DFT (PBE) run on Cd2SnMgO4 (Pmm2), -1.6% biaxial strain in the (001) plane finished: longest distance from Sn to its first shell of neighbours = 2.238 Å, strain normal to the (001) plane = 2.549 %
DFT (PBEsol) run on intermetallic Mn5FeSn2 (Amm2, #38), [010] axis strained uniaxially by -2% finished: longest distance from Sn to its first shell of neighbours = 2.710 Å, mean transverse strain = 0.573 %
DFT (PBEsol) run on ordered Sn0.2Si0.3Ge0.5 (C2, #5), [100] axis strained uniaxially by -2% finished: longest distance from Sn to its first shell of neighbours = 2.633 Å, mean transverse strain = 0.514 %
DFT (r2SCAN) run on ordered Sn0.625Ge0.375 (Cm, #8), [010] axis strained uniaxially by +2% finished: longest distance from Sn to its first shell of neighbours = 2.841 Å, mean transverse strain = -0.450 %
DFT (r2SCAN) run on SnSi2Ge3 (Cc, #9), (001) biaxial strain, ε = +0.75% finished: longest distance from Sn to its first shell of neighbours = 2.644 Å, strain normal to the (001) plane = -0.277 %
DFT (PBE) run on AgCu3Ni2Sn2 (Amm2), +1.5% biaxial strain in the (010) plane finished: longest distance from Sn to its first shell of neighbours = 2.898 Å, strain normal to the (010) plane = -1.625 %
DFT (LDA) run on ZrSnHf2Si2O12 (C2, #5), [010] axis strained uniaxially by -3% finished: longest distance from Sn to its first shell of neighbours = 1.916 Å, mean transverse strain = 1.351 %
DFT (PBE) run on PbSnSTe (C2/m, #12), [010] axis strained uniaxially by -0.5% finished: longest distance from Sn to its first shell of neighbours = 3.221 Å, mean transverse strain = 0.145 %
DFT (PBE) run on AuCu2Sn (Amm2), -0.5% biaxial strain in the (001) plane finished: longest distance from Sn to its first shell of neighbours = 3.175 Å, strain normal to the (001) plane = 0.931 %
DFT (PBE) run on ε-Ag3Sn, [001] axis strained uniaxially by -0.8% finished: longest distance from Sn to its first shell of neighbours = 3.060 Å, mean transverse strain = 0.322 %
DFT (PBEsol) run on dicopper tin trisulfide (Cc, #9), [010] axis strained uniaxially by -3.6% finished: longest distance from Sn to its first shell of neighbours = 2.514 Å, mean transverse strain = 1.204 %
DFT (LDA) run on intermetallic Ag5NiSn2 (Pmm2, #25), [001] axis strained uniaxially by +0.8% finished: longest distance from Sn to its first shell of neighbours = 3.037 Å, mean transverse strain = -0.276 %